DFT results

| crystal | space group | method | energy of formation [eV per atom] |
|---|---|---|---|
| AgCoAsCl | R3m, No. 160 | MACE-MPA-0 (machine-learned potential) | -0.14 |